crystal	symmetry	method	result
hexagonal Zn9Ni6YCa2	P6/mmm	r2SCAN	resistivity × MFP, worst axis 19.5 ×10⁻¹⁶ Ω m²
tetragonal NiLaAs2	P4/nmm	r2SCAN	resistivity × MFP, worst axis 48.8 ×10⁻¹⁶ Ω m²
triclinic Cr2Mo2V5	P-1	r2SCAN	resistivity × MFP, worst axis 10.5 ×10⁻¹⁶ Ω m²
monoclinic SnPuK2Te4	P2/m	r²SCAN+rVV10	resistivity × MFP, worst axis 901 ×10⁻¹⁶ Ω m²
Y2RuIr3Si4	P-4m2	r2SCAN	resistivity × MFP, worst axis 52.3 ×10⁻¹⁶ Ω m²
hexagonal Co3CeB2	P6/mmm	r2SCAN	resistivity × MFP, worst axis 33.7 ×10⁻¹⁶ Ω m²; degree of spin polarization of the current 42 %
tetragonal Ir5NiFe2	I4/mmm	r2SCAN	resistivity × MFP, worst axis 19.1 ×10⁻¹⁶ Ω m²
monoclinic Sn3ScAg2Te6	C2/m	r²SCAN+rVV10	resistivity × MFP, worst axis 53.5 ×10⁻¹⁶ Ω m²
Fe2Rh3	I4/mmm	r2SCAN	resistivity × MFP, worst axis 22.4 ×10⁻¹⁶ Ω m²; degree of spin polarization of the current 66 %
Ba2YO4	I4/mmm	r2SCAN	resistivity × MFP, worst axis 47.3 ×10⁻¹⁶ Ω m²; degree of spin polarization of the current -100 %
tetragonal RhCoFe2	P4/mmm	r2SCAN	resistivity × MFP, worst axis 8.90 ×10⁻¹⁶ Ω m²; degree of spin polarization of the current 64 %
monoclinic Cu2Ni4La3	C2/m	r2SCAN	resistivity × MFP, worst axis 23.6 ×10⁻¹⁶ Ω m²
Cu5Zn3	P4/mmm	r2SCAN	resistivity × MFP, worst axis 9.07 ×10⁻¹⁶ Ω m²
RbTlPSe4	P21/m	r²SCAN+rVV10	resistivity × MFP, worst axis 390 ×10⁻¹⁶ Ω m²
tetragonal ZnY5Se4	I4/m	r2SCAN	resistivity × MFP, worst axis 40.3 ×10⁻¹⁶ Ω m²
hexagonal IrMgB	P6_222	r2SCAN	resistivity × MFP, worst axis 40.2 ×10⁻¹⁶ Ω m²